DFT results

We ran LAK on r2SCAN geometries on a Zn atom (bonded to 4 O at 1.94 to 2.02 Å) in amorphous InGaZnO4 of low density (5.24 g/cm³) (defect-free, quenched sample 2) (remark: such values missed their lab check; a learned potential made the glass) and found that its zinc-67 quadrupolar coupling C_Q is 54.9 MHz.
We ran one-shot HSE06 on r2SCAN+rVV10 orbitals and geometries on a freestanding (001)-oriented brookite (Pbca) TiO2 film 6 cation layers thick (indexed using lattice constants 9.2 × 5.4 × 5.1 Å, double-sided O adsorption as peroxo species, +2 O per face per lateral cell of 50 Å²) (remark: not checked against measurements; one-shot gaps come out too wide in this compound; the k-mesh can miss a band edge) and found that its depth of the conduction band minimum below the higher of the two surface vacuum levels is 4.13 eV, its electron affinity relative to the lower of the film's two vacuum levels is 4.04 eV and its calculated band gap Eg (counting any surface states) is 3.5 eV.
We ran r2SCAN+rVV10//rev-vdW-DF2 on the formation of Al(N(CH3)2)3Cl* and TiCl3* from Al(N(CH3)2)3* and TiCl4* on the Al termination of Al3Ti(110) (remark: this method puts whole depositions too far uphill; may include the slab's own magnetism) and found that its surface reaction energy ΔE, each adsorbate in its own cell is 0.49 eV.
When rutile TiO2 with 1 In for Ti and 1 F for O in 8 formula units (lowest arrangement found, stress-free, space group Cm, the ideal rutile cell's axes a ≤ b, single domain at 0 K and fixed strain) is calculated with r2SCAN+rVV10 with PBEsol's Born charges and ε∞ (remark: this method missed its lab check; undoped rutile TiO2 comes out much too soft), the mean zero-frequency dielectric permittivity ε(0) is 119, the static εr (E ∥ a) is 145, the static κ along the b axis is 145 and the εc(0) is 66.3.
We ran r2SCAN+rVV10 on WCl6 adsorbed on bare monoclinic ZrO2(-111) (coverage 0.75 per nm², intact) (remark: at best metastable, as a reacted form is lower in r2SCAN+rVV10; a bond of the surface opens) and found that its sum of the net atomic Bader charges over the adsorbate is -0.35 e and its vacuum energy level shift on adsorption is 0.57 eV.
We ran r2SCAN on a complex of a C substitutional on N and an interstitial O atom in β-Si3N4 (charge -1, on the N site with 3 Si at 1.73 to 1.74 Å, atom: C with 1 O at 1.49 Å and 3 Si at 1.84 Å, part of the defect) and found that its ground-state Bader charge of C is -1.68 e.
When the gas-phase reaction Sn(acnac)2 → Sn(acnac) + acnac (acnac: 4-methylamino-3-penten-2-onato) is calculated with a collision-limit estimate on ωB97M-V//PBE0-D3(BJ) (remark: not checked against measurements), the log10 of an upper bound on the high-pressure rate constant in s⁻¹ at 200 °C is -14.0, the log10 of an upper bound on the high-pressure rate constant in s⁻¹ at 300 °C is -7.8 and the log10 of an upper bound on the high-pressure rate constant in s⁻¹ at 400 °C is -3.4.
When the gas-phase dissociation WCp2H2⁺ → WCpH2⁺ + Cp is calculated with ωB97M-V//ωB97X-D3(BJ) (remark: not checked against measurements), the dissociation energy (T = 0 K) is 6.21 eV.
When gaseous SiMe2(iBu) (name: isobutyldimethylsilicon) is calculated with B2GP-PLYP-D3(BJ)//ωB97X-D3(BJ) (remark: not checked against measurements), the VIE is 7.02 eV, the adiabatic ionization energy is 5.92 eV, the EA_vert is 0.25 eV and the anion vertical detachment energy is 1.40 eV.
We ran PBE0-D3(BJ)//ωB97X-D3(BJ) on the gas-phase dissociative ionization e⁻ + GaMe2(acac) → GaMe(acac) + CH3⁺ + 2 e⁻ (acac: acetylacetonato) (remark: not checked against measurements) and found that its 0 K thermochemical threshold energy is 13.26 eV.
We ran HSE06 on r2SCAN geometries on an O atom (bonded to 1 Ga and 2 Zn; 3.57 Å from the defect) at interstitial H (charge -1; as a hydroxyl; nearest metals Zn at 2.4 Å, Zn at 2.6 Å, Zn at 2.6 Å, Ga at 2.7 Å and In at 2.7 Å) in amorphous mixed oxide of indium, gallium and zinc in the atomic proportions 1:1:4 (remark: such values missed their lab check; a learned potential made the glass; the structure isn't a minimum in HSE06; it may ionize in a larger cell; metals trap two of the electrons, and in HSE06 such forms are almost never as stable as charge +1) and found that its ¹⁷O quadrupole coupling C_Q (eQV_zz/h) is 5.13 MHz.
When an O vacancy near the interface of HfO2/SiO2 on Si(001) (2.6 Å into the amorphous SiO2 from interface 1, the upper (001) face of Si against SiO2, total charge 0, reaction: among the atoms of Si-Si + HF, a step that breaks F-H and forms Hf-O, O-Hf, Si-H and Si-F) is calculated with r2SCAN (remark: one path at one site in one model; a more direct path may be much lower; the reactants have a lower arrangement; not checked against measurements), the barrier for the forward reaction is 0.71 eV.
When wurtzite Zn0.67Mg0.33O in which Li replaces 8.33% of the cations and 4.17% of the O sites are left vacant for charge compensation (no applied stress, one SQS realization with cell contents Zn28Mg16Li4O46) is calculated with r2SCAN (remark: not checked against measurements), the cell length a is 3.260 Å and the lattice parameter c is 5.160 Å.
When an O atom (bonded to 1 In, 1 Ga and 2 Zn; 3.83 Å from the defect) at an O vacancy (charge +2; the missing O was bonded to 1 In, 2 Ga and 1 Zn; nearest metals Zn at 2.3 Å, In at 2.6 Å, Ga at 2.8 Å, Ga at 2.9 Å and Ga at 3.1 Å) in amorphous mixed oxide of indium, gallium and zinc in the atomic proportions 1:3:6 is calculated with LAK on r2SCAN geometries (remark: such values missed their lab check; a learned potential made the glass), the ¹⁷O quadrupole coupling C_Q (eQV_zz/h) is 3.52 MHz.
We ran LAK on r2SCAN geometries on an O atom (bonded to 3 Zn; 3.12 Å from the defect) at an O vacancy (charge 0; the missing O was bonded to 1 In, 2 Ga and 1 Zn; nearest metals Ga at 1.6 Å, In at 1.6 Å, Zn at 1.9 Å, Ga at 3.2 Å and Ga at 3.2 Å) in amorphous mixed oxide of indium, gallium and zinc in the atomic proportions 1:2:1 (remark: such values missed their lab check; a learned potential made the glass; includes a lasting rearrangement of the glass) and found that its ¹⁷O quadrupole coupling C_Q (eQV_zz/h) is 3.64 MHz.
When the reactant complex of the gas-phase reaction Al(CH3CH(CH3)O)(CH3)2 + Si(OH)3(Si(OH)3) → Al(Si(OH)3)(CH3)2 + Si(OH)3(OCH(CH3)2) (singlet; second reactant: a molecular model of an oxygen vacancy, which is an Si-Si bond; surface modeled: silica) is calculated with ωB97X-D3(BJ), the r(Al–O) of the scissile bond is 1.78 Å, the Al-O MBO (bond broken on reaction) is 0.79, the breaking Si–Si bond length is 2.32 Å, the Mayer bond order of the Si-Si bond cleaved in the reaction is 0.88, the r_Al–Si (bond formed during the reaction) is 3.20 Å and the Al-Si MBO (bond formed on reaction) is 0.00.
When a complex of a P substitutional on Si and a S substitutional on O in α-quartz SiO2 (charge -1, atom: Si with 3 O at 1.63 to 1.64 Å and 1 S at 2.01 Å, 1.9 Å from the defect) is calculated with HSE06 ΔSCF on r2SCAN geometries (remark: such values missed their lab check; the frozen core may make Si's shifts 10 to 20% too large), the Si 2p core-level shift (CLS) referenced to the ideal bulk crystal is -2.15 eV.
We ran RPBE ΔSCF on r2SCAN+rVV10 geometries on a Si atom (bonded to 3 C and Cl) of intact adsorbed SiMe3Cl on bare Co(0001) surface (surface coverage 1.19 nm⁻²) (remark: its lab check passed, but had no case like this; at best metastable, as a reacted form is lower; the hole is probably overscreened in this small cell) and found that its Si 2p3/2 binding energy (referenced to the Fermi level, calibrated to one measured line) is 101.33 eV.
When gaseous CF3CHCHC(CF3)O (at 10 Pa with 100 Pa N2 as the bath gas) is calculated with unimolecular rate theory on r2SCAN-D4//PBE0-D3(BJ) (remark: the same calculation in ωB97M-V missed its lab check on main-group rates; faster routes may be missing), the log10 of the upper-bound overall first-order rate of one-step unimolecular decomposition in s⁻¹ at 100 °C is -19.6, the log10 of the upper-bound overall first-order rate of one-step unimolecular decomposition in s⁻¹ at 200 °C is -11.1, the log10 of the upper-bound overall first-order rate of one-step unimolecular decomposition in s⁻¹ at 300 °C is -5.6, the log10 of the upper-bound overall first-order rate of one-step unimolecular decomposition in s⁻¹ at 400 °C is -1.8 and the T at which k_uni,max = 0.01 s⁻¹ (upper bound, all one-step unimolecular decomposition channels) is 395 °C.
We ran LAK + Boltzmann transport with a constant mean free path on TlMo3Te3 in P63/m, no. 176 (r2SCAN lattice parameters and atomic positions) (remark: not checked against measurements; without dispersion, so weakly bound layers or chains may lie too far apart; its Fermi surface is small, so slight doping could change this greatly) and found that its transverse ordinary magnetoresistance Δρ/ρ0 (three-axis mean, B × mean free path = 100 T·nm) is 0.73 %, its transverse ordinary magnetoresistance Δρ/ρ0 (three-axis mean, B × mean free path = 1000 T·nm) is 57 %, its orbital Δρ/ρ (B ∥ I, three-axis average, Bℓ = 100 T nm) is 0.48 % and its orbital Δρ/ρ (B ∥ I, three-axis average, Bℓ = 1000 T nm) is 30 %.
When B33 HfNi in Cmcm, no. 63 (axes a < c < b) is calculated with RPBE + Boltzmann transport with electron-phonon scattering (remark: the same calculation in r2SCAN missed its lab check; the phonons aren't converged), the ρph along the a axis at 295 K is 27.6 uOhm cm, the electrical resistivity due to phonon scattering at 295 K, current along b is 33.4 uOhm cm, the c-axis phonon-limited resistivity at 295 K is 33.4 uOhm cm, the phonon-limited ρ (295 K, from direction-averaged σ) is 31.2 uOhm cm and the EMFP at 295 K (ρλ product / phonon-limited resistivity) is 4.35 nm.
We ran CCSD(T)//ωB97X-D3(BJ) on gaseous CHCl3 (name: trichloromethane) and found that its VIE is 11.50 eV and its adiabatic ionization energy is 11.18 eV.
When the Σ9(221)[1-10] STGB in CsCl-type NiAl with S substituted for Ni (1.35 solutes per nm² of boundary) is calculated with r2SCAN (remark: not checked against measurements; a lower structure may exist), the segregation energy at the most favourable site relative to the corresponding bulk NiAl site, negative if bound is -1.28 eV.
We ran DD-PBE0 on interstitial O in amorphous In-Ga-Zn oxide (In:Ga:Zn = 3:1:2) (at a site where it rests at charge 0 as a peroxide ion, with O bonded to In at 2.15 Å, In at 2.17 Å, and O bonded to Zn at 2.00 Å, In at 2.26 Å) (remark: a learned potential made the glass; not checked against measurements, and a related check on crystals missed; one site in one model) and found that its trap depth Ec − Et (0/-2) is 1.22 eV and its trap level Et − Ev (0/-2) is 1.79 eV.
We ran r2SCAN+rVV10 on the reaction Ru(EtCp)2 → C14H17Ru* + H* (by C-H scission; Ru(EtCp)2 = bis(ethylcyclopentadienyl)ruthenium) at a full inhibitor layer of ethanethiol (bound by EtSH → C2H5S* + ½ H2; 6.3 per nm²) on pristine Ru(0001) (lateral cell area: 1.57 nm²) (remark: an unconfirmed saddle) and found that its net Bader charge of the reacting C atom at the TS is -0.14 e and its net Bader charge of the reacting H atom at the TS is -0.08 e.
We ran B2GP-PLYP-D3(BJ)//ωB97X-D3(BJ) on the gas-phase dissociative electron attachment e⁻ + AlEtCl → AlCl⁻ + C2H5 (remark: not checked against measurements) and found that its 0 K thermochemical threshold energy is 1.13 eV.
We ran HSE06//r2SCAN+rVV10 on initially bare wurtzite ZnO(10-10) with 4.5 O per 100 Å² each replaced by 2 Br (lateral cell area of 1.34 nm²) (remark: a rebuilt layer, which a real surface needn't reach) and found that its ΔV_vac relative to the unmodified surface, referenced to the bulk-like potential in the slab interior is 0.77 eV.
When the reaction [C3H6Cl2Si]H* + RuO4 → [C3H6Cl2Si]ORuO2(OH)* at a full inhibitor layer of trichloro(propyl)silane (bound by Si(nPr)Cl3 → SiC3H7Cl2* + Cl*; 2.0 per nm²) on pristine Cu(111) (1.48 nm² slab cell, gas phase at 10 Pa) is calculated with transition-state theory on optB88-vdW//r2SCAN+rVV10 (remark: not checked against measurements; an unconfirmed saddle; the product can fall back, so it assumes a further step that takes 1 s; with estimated vibrations), the log10 of the net rate per site in s⁻¹ at 150 °C, ignoring competing reactions is -5.9, the log10 of the net rate per site in s⁻¹ at 250 °C, ignoring competing reactions is -6.3 and the log10 of the net rate per site in s⁻¹ at 350 °C, ignoring competing reactions is -7.3.
We ran r2SCAN on a vacancy of O next to a vacancy of Y in cubic Y2O3 in Ia-3 (charge -1, on the Y site with 6 O at 2.25 to 2.33 Å, atom: Y with 6 O at 2.14 to 2.40 Å, 3.4 Å from the defect) and found that its ground-state Bader charge of Y is 2.20 e and its shift in the QTAIM atomic charge of Y from its value in the defect-free crystal is -0.01 e.
When an isolated pair of neutral N and V atoms (lowest electronic state found, head-on collision, by centre-of-mass energy) is calculated with scalar-relativistic MP2 (remark: not checked against measurements), the minimum interatomic separation R_min in a collision at 1000 eV is 0.3471 Å and the minimum interatomic separation R_min in a collision at 3000 eV is 0.2141 Å.
We ran r2SCAN-D4//ωB97X-D3(BJ) on the gas-phase DEA reaction AsCl2(SH) + e⁻ → AsCl(SH)⁻ + Cl (remark: not checked against measurements) and found that its 0 K thermochemical threshold energy is 1.41 eV.
We ran a collision-limit estimate on ωB97M(2)//PBE0-D3(BJ) on the gas-phase reaction VPh4 → VPh3 + Ph (remark: not checked against measurements) and found that its log10 of an upper bound on the high-pressure rate constant in s⁻¹ at 200 °C is -12.0, its log10 of an upper bound on the high-pressure rate constant in s⁻¹ at 300 °C is -6.4 and its log10 of an upper bound on the high-pressure rate constant in s⁻¹ at 400 °C is -2.6.